formula	functional	remark	migration energy of the substitutional tungsten–ruthenium vacancy complex [eV]
W diffusion in bulk hcp Ru	GGA-PBEsol	the same calculation in r2SCAN missed its lab check	2.52